Computed values

VRh6Sb (P4/mmm), 121Sb Mössbauer spectrum
functional: r²SCAN
isomer shift at Sb nuclei (InSb standard): 1.93 mm/s
Sb quadrupole interaction eQV_zz: -2.91 mm/s
EFG tensor eigenvalue V_zz for Sb: 6.65 ×10²¹ V/m²
EFG asymmetry parameter η at the Sb site: 0.00

LiNO3·3H2O (Cmcm)
functional: r²SCAN+rVV10
calculated minimum direct band gap: 4.06 eV

In2HgTe2Se2 (P1)
functional: r²SCAN + spin-orbit coupling
spin splitting ΔE_VB: 6 meV
valence-band spin-splitting coefficient α: 0.42 eV Å
conduction-band spin splitting Δ_c: 5 meV
spin-splitting parameter α of the conduction band: 0.45 eV Å

Ag5PdTe6 (C2/m)
functional: r²SCAN+rVV10
intraband plasma frequency: 4.20 eV
square root of the mean-square Fermi velocity: 5.79 ×10⁵ m/s
ρλ: 17.4 ×10⁻¹⁶ Ω m²
plasma frequency along the direction where it is lowest: 3.32 eV
ħω_p (max): 4.92 eV
ρλ along the most favorable axis: 13.4 ×10⁻¹⁶ Ω m²